Calculated properties

Crystal  Space group  Theory  Remark  Mixing energy relative to PdAl and RuAl in the Pm-3m structure [meV atom⁻¹]
RuPdAl2  P4/mmm  LDA  doubtful: the cell and its end members may not have kept one structure  -89.26